DFT results

| Formula | Case | Method | Remark | Core-level Rh 3d5/2 binding energy (from the Fermi level, calibrated to one measured line) [eV] | Core-level Rh 3d5/2 binding-energy shift (relative to the substrate's own line) [eV] |
|---|---|---|---|---|---|
| bare Rh(111) | surface Rh atom (bonded to 9 Rh, and to I of the adsorbate; level with the adsorbate-free surface's top heavy atom; one of 6 alike) beside reacted SiH2I2 (split into SiH (on Rh), H (on Rh) and 2 × I (on Rh)), coverage 1.01 per nm² | RPBE ΔSCF on r²SCAN+rVV10 geometries | its lab check passed, but had no case like this; other products may be lower | 306.92 | -0.30 |